compound; space group; system; method; calculated widest gap near the Fermi level [eV]; calculated gap between filled and empty levels [eV]
CsCaBr3; Cmcm; Tl substituting for Cs, 1 in 6; DFT (LDA); 4.060; 4.060